Calculated properties

crystal  symmetry  system  method  remark  result
BH<sub>2</sub>Br* → BHBr* + H* on Mo(110)  -  -  rev-vdW-DF2  -  transition-state B–H bond length for the bond being broken 1.85 Å; rigid-slab imaginary frequency at the first-order saddle point, given as a positive number 703 1/cm; Bader charge on the adsorbate in the transition state (net) -0.94 e; zero-point energy contribution to the forward activation barrier -0.11 eV
reaction Al(C2H5)3(g) + 1/4 [CuCl]4(g) → Cu(s) + Al(C2H5)2Cl(g) + 1/2 C2H4(g) + 1/2 C2H6(g)  -  -  ωB97M(2) with measured sublimation enthalpies  the same calculation in ωB97M-V missed its lab check  reaction enthalpy at 298 K -0.93 eV
H-terminated Si(110) (one H per surface Si atom)  -  etch step (*Si)(*SiH)2SiF + HF(g) → (*Si)(*SiH)SiF2 + *SiH2 (HF breaking the Si-Si chain bond), 1.25 nm² surface cell  transition-state theory on HSE06-D3(BJ)//r²SCAN+rVV10 with a ωB97M-V cluster correction  r2SCAN+rVV10 missed its lab check on barriers  log10 reaction rate (s⁻¹ per free site, from gas, 1 Torr, 25 °C) -26.0; log10 reaction rate (s⁻¹ per free site, from gas, 1 Torr, 250 °C) -13.6; log10 reaction rate (s⁻¹ per free site, from gas, 1 Torr, 600 °C) -6.8; log10 of the rate constant in s⁻¹ for passage from the adsorbed state through the TS at 25 °C -20.8; log10 of the rate constant in s⁻¹ for passage from the adsorbed state through the TS at 250 °C -6.8
low-density a-InGaZnO<sub>4</sub> (ρ = 4.75 g/cm³)  -  Ga atom (with a share of the trapped electrons; neighbours O at 1.84, 1.89 and 1.92 Å; nearest metal In at 2.62 Å; 3.68 Å from the defect) at interstitial H (charge -1; as a hydroxyl; nearest metals Ga at 2.4 Å, Zn at 2.5 Å, In at 2.5 Å, Zn at 3.0 Å and In at 3.0 Å)  r²SCAN  a learned potential made the glass; it may ionize in a larger cell; metals trap two of the electrons, and in HSE06 such forms are almost never as stable as charge +1  number of s electrons gained within the atom's sphere on introducing the defect 0.11
MoO<sub>2</sub>Cl<sub>2</sub> adsorbate on a clean GaN(10-10) substrate  -  coverage 1.01 × 10¹⁴ cm⁻², molecular state  RPBE-D3//r²SCAN+rVV10  not checked against measurements; partly dissociated, with a bond stretched by over 18%; at best metastable, as a reacted form is lower in r2SCAN+rVV10  ΔE<sub>ads</sub> (negative means binding) -2.70 eV
YNiGa2  Cmcm  r2SCAN structure, axes a < c < b  r²SCAN + Boltzmann transport with a constant relaxation time  this method missed its lab check on Hall coefficients for a constant mean free path; so anisotropic that a polycrystal's value can lie far from the mean  ordinary R<sub>H</sub> (B ∥ a, B → 0, 295 K) 0.768 ×10⁻¹⁰ m³/C; ordinary Hall effect (OHE) coefficient in a weak b-axis magnetic field at 295 K (negative for electrons) 2.83 ×10⁻¹⁰ m³/C; low-field ordinary Hall coeff. (295 K, B ∥ c, n-type negative) 3.77 ×10⁻¹⁰ m³/C; ordinary ⟨R<sub>H</sub>⟩ (295 K, B → 0, orientation average) 2.46 ×10⁻¹⁰ m³/C
Ge–Si bond cleavage in GeHF<sub>2</sub>-SiH<sub>3</sub> (a cluster model of SiGe) by HF<sub>2</sub>⁻ in aqueous solution  -  3 additional explicit water molecules, 1 M etchant, associative mechanism  LC-ωPBE-D3(BJ)/SMD//B3LYP-D4  this method missed its lab check  Gibbs free energy of the reactant complex relative to the separated reactants at 25 °C 25.4 kJ/mol; G<sub>rel</sub> of the 1st intermediate (adduct, T = 25 °C, referenced to separated reactants) 15.0 kJ/mol; ΔG(TS2) vs. separated reactants (Ge–F formation, 2 H transfers, 25 °C) 85.5 kJ/mol; ΔG(separated reactants → adduct Int2) at 25 °C 63.5 kJ/mol; ΔG‡ for Ge-Si cleavage with H transfer via TS3 measured from the separated reactants at 25 °C 166.7 kJ/mol; Gibbs free energy change from the separated reactants to the product complex at 25 °C -13.1 kJ/mol
P4mm KNbO<sub>3</sub>(001) ferroelectric capacitor with VO<sub>2</sub>-terminated SrVO<sub>3</sub>(001) top and bottom electrodes in short circuit  -  film: 17 cation layers, termination: KO, electrodes: SrVO<sub>3</sub> (cubic perovskite) strained to the film, model: abrupt single-domain  RPBE on r²SCAN+rVV10 geometries  not checked against measurements; sensitive to the k-mesh; sensitive to spin; carriers spilled into the film in r2SCAN+rVV10, so barriers and fields reflect a pinned band edge, not the interface  out-of-plane internal field E<sub>int</sub> in the film (positive if parallel to the polarization) -0.6 MV/cm
RuCl2⁻ + NH2 channel of dissociative attachment to RuCl2(NH2) in the gas phase  -  -  PBE0-D3(BJ)//ωB97X-D3(BJ)  not checked against measurements  minimum energy thermochemically required for the reaction at 0 K -0.30 eV
a-InGaZnO (In:Ga:Zn = 1:1:4)  -  O atom (bonded to 4 Zn; 3.77 Å from the defect) at an O vacancy holding two H (charge +2; as one H on metal and a hydroxyl; the missing O was bonded to 1 Ga and 2 Zn; nearest metals Ga at 1.8 Å, Zn at 1.9 Å, Zn at 2.9 Å, Ga at 3.3 Å and Zn at 3.4 Å)  r²SCAN  not checked against measurements; a learned potential made the glass; without the cell's charged background, about 0.2 eV higher per unit of positive charge; with the core hole its sign may differ  O 1s binding energy shift without final-state effects, relative to the O average in the defect-free film 0.37 eV; O 1s binding energy shift without final-state effects, relative to the same atom in the absence of the defect 0.28 eV
a-InGaZnO (In:Ga:Zn = 2:1:1)  -  Ga atom (bonded to 4 O; to 5 O without the defect; 3.55 Å from the defect) at an O vacancy holding two H (charge +2; as one H on metal and a hydroxyl; the missing O was bonded to 2 Ga and 1 Zn; nearest metals Ga at 1.8 Å, Ga at 1.9 Å, Zn at 2.1 Å, Ga at 2.5 Å and Ga at 3.7 Å)  r²SCAN  not checked against measurements; a learned potential made the glass; without the cell's charged background, about 0.2 eV higher per unit of positive charge; with the core hole its sign may differ  Ga 1s binding energy shift without final-state effects, relative to the Ga average in the defect-free film -0.27 eV; Ga 1s binding energy shift without final-state effects, relative to the same atom in the absence of the defect 0.19 eV
titanium carbide TiC  Fm-3m  random substitution of carbon by oxygen, c = 12.0/100 per lattice site, or 24% relative to C sites only, static ions, directional average  r²SCAN + Kubo-Greenwood on PBEsol geometries  not checked against measurements  residual electrical resistivity 57.9 μΩ·cm; residual electrical resistivity normalized by defect concentration 4.8 μΩ cm per % of sites
YClBr + Cl⁻ channel of DEA to gaseous YCl<sub>2</sub>Br  -  -  ωB97M-V//ωB97X-D3(BJ)  not checked against measurements  minimum energy thermochemically required for the reaction at 0 K 1.76 eV
(112) facet of tetragonal WSi<sub>2</sub>, Si-terminated, with adsorbed SiH<sub>3</sub>  -  surface cell area 1.24 nm²  optB88-vdW//rev-vdW-DF2  not checked against measurements; the surface itself rearranges  average formation energy per adsorbate with respect to SiH<sub>4</sub> and H<sub>2</sub> gases, 8.0 adsorbates/nm² -0.35 eV
Ge(100)-(2×1), with one OH and one H on each dimer, and every OH on the same side of the row  -  band of the bend of OH bonded to Ge (4 modes per cell) at the reacting site before the step O-H* + SiMe3(NMe2) → O-SiMe3* + HNMe2, 1.3 nm² cell  rev-vdW-DF2  -  intensity-weighted mean harmonic frequency 920 1/cm
bare TiN (100) substrate  -  C atom (in C2F3O2; bonded to 2 O and C) of reacted CF3COOH (split into C2F3O2 (on Ti) and H (on N)), surface coverage 0.86 nm⁻²  r²SCAN ΔSCF on r²SCAN+rVV10 geometries  its lab check passed, but had no case like this; other products may be lower  C 1s binding energy (referenced to the Fermi level, calibrated to one measured line) 287.67 eV
amorphous HfO<sub>2</sub> surface bearing 6.7 OH groups per nm²  -  reaction O-H* + Hf(NMe2)4 → O-Hf(NMe2)3* + HNMe2 (Hf(NMe2)4 = tetrakis(dimethylamido)hafnium) at a full inhibitor layer of benzenethiol (bound by PhSH + OH* → C6H5S* + H2O; 4.2 per nm²), less one molecule per cell,, 1.19 nm² slab cell, gas phase at 10 Pa  transition-state theory on optB88-vdW//r²SCAN+rVV10  not checked against measurements; a surface atom is drawn up, over an unknown barrier; from a constrained structure, not a true saddle; one patch of a glass that a learned potential made; with estimated vibrations  decadic logarithm of the rate coefficient in s⁻¹ for reaction out of the adsorbed state at 250 °C -5.0
h-BN  P63/mmc  vanadium (V, which isn't a vacancy) on B's site  HSE  less sure for a partly filled d or f shell; a charge may not be stable; the host's gap may be too narrow; this method missed its lab check  double donor level (+1/+2) above E<sub>v</sub> 0.23 eV; double donor level (+1/+2) below E<sub>c</sub> 5.28 eV
HCOOH adsorbed on bare RuO2(110)  -  coverage 0.85 per nm², reacted: split into CHO2 (on Ru) and H (on O), 1 O-H bond opened  vdW-DF2  the same calculation in r2SCAN+rVV10 missed its lab check; other products may be lower  ΔE<sub>ads</sub>, reactive, from the gas phase (exothermic < 0) -2.29 eV
atomic F on the Rh(111) surface  -  1.8 F atoms/nm², most stable site  rev-vdW-DF2  -  largest atomic displacement in the host lattice 0.05 Å; deformation energy E<sub>def</sub> of the host lattice 0.07 eV
gaseous Mo(C4H6)(CO)4⁻  -  doublet, rearranged, anion of: (butadiene)tetracarbonylmolybdenum  ωB97X-D3(BJ)  -  Hirshfeld charge on Mo 0.24 e; Mo Hirshfeld spin population 0.13
Pca21-phase HfO<sub>2</sub> with Si on 6.25% of cation sites, the Si dopants taking adjacent cation planes normal to the polar phase's c axis in succession  -  stress-free Hf<sub>30</sub>Si<sub>2</sub>O<sub>64</sub> supercell, uniform polarization switching with interchange of the polar and nonpolar layers  LDA  not checked against measurements  energy of the switched state referenced to the as-built state, dopants staying on the same sites -18.4 meV per formula unit; switched charge density along c divided by two (P<sub>s</sub>) 49.2 μC/cm²
amorphous SiO<sub>2</sub> slab bearing 4.1 OH per square nanometer of surface  -  band of the rock of CH2 bonded to C and N (mixed with the rock of CH3 bonded to C; 2 modes per cell) at the reacting site after the step O-H* + O-Hf(NEtMe)3* → (O)2Hf(NEtMe)2* + HNEtMe (earlier: Hf(NEtMe)4 binds at O-H and loses NEtMe as HNEtMe), cell area 1.5 nm²  rev-vdW-DF2  not checked against measurements; one small patch, and a learned potential made the glass; the product may have lower forms  absolute IR intensity A per cell (E-field perpendicular to the surface) 2.0 km/mol
4-layer stack of InSe in AbbA BccB CaaC AbbA stacking  -  stacking listed bottom to top, anions in uppercase, symmetric dual-gate doping, electronic temperature 300 K, fixed atomic positions, step = top minus bottom vacuum potential, both extrapolated to the midplane between the outermost atoms  rev-vdW-DF2  the same calculation in r2SCAN+rVV10 missed its lab check  potential step at an n-type carrier density of 3×10¹³ cm⁻² -34.9 mV
La atom dissolved interstitially in amorphous SiOCN with 11% H content  -  defect charge +2, E<sub>F</sub> at mid-gap, mean over cells (lowest-energy site in each)  HSE06 on r²SCAN geometries  not checked against measurements; the glass is a bond-switching model; charge or spin leaves the guest in some cells  solution energy relative to a free La atom -4.01 eV
complex formation step Fe(CN)<sub>3</sub>(H<sub>2</sub>O)<sub>3</sub> + CN⁻ ⇄ Fe(CN)<sub>4</sub>(H<sub>2</sub>O)<sub>2</sub>⁻ + H<sub>2</sub>O in aqueous medium  -  ligand, in any protonation state: cyanide  ωB97M-V/C-PCM//B3LYP-D4 with no outer waters  the same calculation in ωB97M-V/SMD missed its lab check  log stability constant (log₁₀ K) at 25 °C 13.6
amorphous Ga-Zn-O with Ga:Zn = 1:1  -  O atom (neighbours Ga at 1.82 Å (which has 3 O), Ga at 1.89 Å (4 O), Zn at 1.93 Å (3 O); 2.92 Å from the defect) at an O vacancy (charge +2; the missing O was bonded to 2 Ga and 2 Zn; nearest metals Ga at 2.5 Å, Zn at 2.6 Å, Zn at 3.0 Å, Ga at 3.1 Å and Zn at 3.1 Å)  HSE06 on r²SCAN geometries  such values missed their lab check; a learned potential made the glass  ¹⁷O quadrupolar coupling constant C_Q 6.87 MHz; η<sub>Q</sub> 0.10
the gas-phase dissociative ionization e⁻ + Htriaz → triaz + H⁺ + 2 e⁻  -  parent molecule: 1,3-diisopropyltriazene, triaz: the neutral radical of the 1,3-diisopropyltriazenido ligand  ωB97M-V//ωB97X-D3(BJ)  -  minimum energy thermochemically required for the reaction at 0 K 17.37 eV
HfO<sub>2</sub> in the tetragonal P42/nmc structure with Pb replacing 9.38% of the cations, charge-balanced by vacancies on 4.69% of the O sites  -  0 GPa, Hf<sub>29</sub>Pb<sub>3</sub>O<sub>61</sub> quasirandom supercell, single configuration  r²SCAN+rVV10  not checked against measurements; the tetragonal cell is distorted, and is tetragonal only on average  Hill-averaged bulk modulus 181 GPa; Hill average of the shear modulus, μ<sub>H</sub> 52 GPa
interstitial O in amorphous In-Ga-Zn oxide (In:Ga:Zn = 1:3:2)  -  at a site where it rests at charge 0 as a peroxide ion, with O bonded to Ga at 1.87 Å, Zn at 2.07 Å, and O bonded to In at 2.19 Å, In at 2.25 Å  DD-PBE0  a learned potential made the glass; not checked against measurements, and a related check on crystals missed; a single hole may be bound too weakly; one site in one model  effective two-electron correlation energy (U_eff) -1.18 eV
monoclinic (P21/c) ZrO2 with Gd on 6.25% of the cation sites and F on 3.12% of the anion sites  -  stress-free, one quasi-random Zr30Gd2O62F2 cell  r²SCAN+rVV10  -  effective CN of Gd 6.9; mean bond length around Gd 2.274 Å; effective CN of Zr 6.7; mean bond length around Zr 2.144 Å; effective CN of O 3.4; mean bond length around O 2.149 Å
rutile TiO<sub>2</sub> with 2 Ti replaced by B and 1 oxygen vacancy in a supercell of 16 formula units  -  most stable configuration found, cell and ions fully relaxed, P1 symmetry, ideal rutile axes (a ≤ b)  r²SCAN+rVV10  not checked against measurements  lattice parameter along the a axis 4.583 Å; unit-cell dimension b 4.602 Å; unit cell parameter c 2.925 Å; volume per formula unit 30.84 Å³; largest deviation of α, β or γ from 90° 0.1 deg